Calculated properties

* Al1 Au1 Sr1 Zn2 [I4mm]: DFT-r2SCAN unscreened free-carrier plasma energy ħω_p 5.44 eV, lowest plasmon energy 10.73 eV, localized surface plasmon resonance quality factor −ε1/ε2 at 633 nm 1.0, solar absorptance of an opaque sample 30 %, visible light transmittance of a 10 nm film 28 %, spectral width of the indefinite-permittivity range 0.00 eV